Task: estimate the PBE+U result for HfMn$_{9}$O$_{20}$ (C2/m, no. 12).
Answer: E$_{form}$ -1.98 eV/atom

Q: What does BLYP give for Fe$_{5}$W$_{3}$ (Im$\bar{3}$m, no. 229) (remark: doubtful: it includes the strain energy of another functional's geometry)?
A: The E$_{form}$ is 0.18 eV/atom.

Task: estimate the SevenNet-l3i5 (machine-learned potential) result for Co$_{3}$MoRu$_{3}$Ta (Pm, no. 6).
Answer: E$_{form}$ -0.13 eV/atom

Task: estimate the PBE+D3(BJ) result for As$_{2}$GaIn$_{2}$N (P3m1, no. 156).
Answer: E$_{form}$ 0.16 eV/atom